Calculated properties

- NaBeP (11-20) surface (space group No. 194), 3.7 Å slab: HSE06 calculated band-gap energy 2.63 eV
- Sc3PdAl3Si2 (space group No. 157), Sn substitutional on Si (Sn_Si), 1/6 substitution: r2SCAN+rVV10 (remark: doubtful: the average over energy may be far from the value at the Fermi level itself, and can even change the other way) density of states N(E) averaged over approximately EF ± 0.4 eV 0.403 states/eV per atom
- YCo4Al (space group No. 187), Pt substitutional on Co (Pt_Co) (6-fold site), 1/24 substitution: r2SCAN density of states N(E) averaged over approximately EF ± 0.4 eV 0.767 states/eV per atom, spin polarization around the Fermi energy -49.68 %, net spin magnetization integrated over the cell 32.15 Bohr magnetons, max. atomic spin moment ms 1.824 Bohr magnetons
- CrGaB2O6 (space group No. 148), N substitutional on O (N_O), 1/24 substitution: PBEsol calculated E_gap (HOMO-LUMO) 0.496 eV
- KCuTe (space group P63/mmc), (11-20) surface, 6.6 Å film: HSE12s calculated band-gap energy 2.62 eV
- stannite Cu2HgSiTe4 (space group I-42m), Cd substituting for Hg, 1 in 5: HSE06 calculated widest band gap in the vicinity of the Fermi level 1.028 eV, calculated E_gap (HOMO-LUMO) 1.028 eV
- Sc5SiS4 (space group No. 87): HSE06 volume per atom 18.1 Å3/atom
- Al7P4As2Sb (space group No. 160): HSE06 calculated widest band gap in the vicinity of the Fermi level 0.699 eV, calculated E_gap (HOMO-LUMO) 0.699 eV